Computed values

formula  symmetry  case  method  remark  result
Ag₂ZnSiO₄  No. 7  Rh_Zn, on 1 of 4 sublattice sites  PBEsol  -  total magnetization of the cell 2.926 μ_B
Ti₆VCrMn₈  No. 139  -  PBEsol  -  Hill shear modulus 88.99 GPa; polycrystalline Young's modulus (Hill) 234.9 GPa; highest zone-center phonon frequency of the computed cell 362.9 1/cm; mixing energy relative to Ti₃VMn₄ and Ti₃CrMn₄ in the P4/mmm structure -3.113 meV per atom; Hill-averaged Poisson ratio 0.320; isotropic aggregate VP 6.911 km/s
MgZnGa  No. 12  -  r2SCAN  -  density of electronic states g(E) within roughly 0.2 eV on either side of the Fermi level 0.271 states/eV per atom
Ta₂CrS₅Se  No. 8  2D slab, 1-layer slab  HSE06+D3(BJ)  -  density of electronic states g(E) within roughly 0.2 eV on either side of the Fermi level 0.230 states/eV per atom; near-EF spin polarization -100 %; max. atomic spin moment ms 2.635 μ_B
YPd₂ZnGa₂  No. 164  (101̄0) surface plane, 11.0 Å thick  r²SCAN+SOC  -  vacuum work function 4.43 eV
La3YSb4  Cmmm  neutral Y vacancy, 32-atom cell, from the pure elements  r2SCAN  -  E_f 5.87 eV
YAlSi  P-62m  (10-10) surface, 18.1 Å film  PBEsol  -  vacuum work function 3.19 eV
VPd₂NiGe₂  No. 115  -  PBEsol+DMFT  -  largest long-lived d-shell local moment in the paramagnetic state 1.725 μ_B; maximum short-time (τ = 0) d-shell moment 2.458 μ_B
Cd₃Zn₄Se₇  No. 146  neutral Oᵢ, 28-atom supercell  HSE06  -  theoretical maximum gap around the Fermi energy 1.963 eV; theoretical energy of the lowest unoccupied state relative to the highest occupied state 1.963 eV
CdZn₄SeTe₄  No. 44  -  Stillinger-Weber (force field)  -  Hill shear modulus 22.71 GPa; polycrystalline Young's modulus (Hill) 59.79 GPa; Hill-averaged Poisson ratio 0.317; isotropic aggregate VP 3.863 km/s; vt (polycrystal) 2.001 km/s; elastic-constant Debye temperature TD 219.1 K
3R-silver indium oxide  -  W_Ag, on 1 of 7 sublattice sites  r²SCAN+rVV10  doubtful: the moment doesn't fit the electron count, so bands are partly filled on this k-mesh  total magnetization of the cell 1.518 μ_B; max. atomic spin moment ms 0.624 μ_B
Ba₂Pd₆AuB  No. 166  neutral V_B, 40-site supercell, all Δμ = 0 relative to the elemental phases  PBEsol  doubtful  E_f 1.77 eV